DFT results

| Crystal | Symmetry | Functional | Shortest Ge–neighbor distance in the first coordination shell [Å] | d_max from Ge to its first coordination shell [Å] |
|---|---|---|---|---|
| Si2GeO6 | C2 | PBE | 1.745 | 1.747 |
| GeSi5 | P2/m | PBEsol | 2.385 | 2.443 |
| monoclinic W2MoGeSi5 | Cm | PBE | 2.623 | 2.691 |
| monoclinic Ge2Si4C | Cm | LDA | 1.981 | 2.412 |